Computed values

crystal & space group & case & theory & remark & magnetic moment per atom [μ_B/atom] \\
\hline
CoCu$_2$Al & R3m, no. 160 & (11-20) surface, 7.8 Å film & DFT (r2SCAN) & - & 0.4 \\
Fe$_2$MnGeN & I4/mcm, no. 140 & - & hybrid DFT (HSE06) & doubtful: the run may have ended in a false, metastable or unconverged electronic or spin state & 0.6 \\